Simulation summary

| crystal | space group | method | result |
|---|---|---|---|
| MgNiPt$_2$ | I4/mmm | DFT (r2SCAN) | bare Drude plasma energy 5.73 eV; minimum unscreened ħω_p over polarizations 5.38 eV; energy of the lowest-lying plasmon 17.90 eV; plasmonic quality factor −ε$_1$/ε$_2$ at 633 nm 0.25; solar absorptivity of the opaque material 36 %; luminous transmittance T$_{lum}$ for a 10 nm thin film 20 % |
| ClH$_2$O$_2$Yb | P2$_1$/m | hybrid DFT (HSE06) | calculated energy gap 4.02 eV |